Simulation summary

| Formula | Symmetry | Method | Highest polar LO phonon frequency [1/cm] |
|---|---|---|---|
| GeSe₃Si | C2/m | r2SCAN and r2SCAN+rVV10 | 496 |
| HoO₂Rb | R3̄m | r²SCAN | 504 |
| B₂Ba₂MnO₆ | C2/m | r2SCAN+U and HSE06 | 1333 |
| Ag₂O₄S | I4̄2m | r²SCAN | 1125 |
| BiScCr2O6 | R3 | r2SCAN+U and HSE06 | 707 |
| Cr₅O₁₆P₄ | P1̄ | r2SCAN+U and HSE06 | 1251 |
| Ca₂FN | Fd3̄m | r²SCAN | 568 |
| F₆GeLi₂ | P321 | r²SCAN | 683 |
| Ba₃N₂O₁₂Si₆ | P3̄ | r²SCAN | 1129 |
| double perovskite Ba2ScTaO6 | Fm-3m | r²SCAN | 693 |
| CoMnO₇P₂ | P1 | r2SCAN+U and HSE06 | 1219 |
| GeSc₂Se₄ | Fd3̄m | r2SCAN and r2SCAN+rVV10 | 284 |
| CdC₇H₂O₆·3H₂O | P1 | r²SCAN | 3717 |
| alpha-O₇V₂Zn₂ | - | r²SCAN | 997 |
| P₃RbZn₄ | P4/mmm | r²SCAN | 317 |
| C4H5LiO6 | P21 | r2SCAN and r2SCAN+rVV10 | 3463 |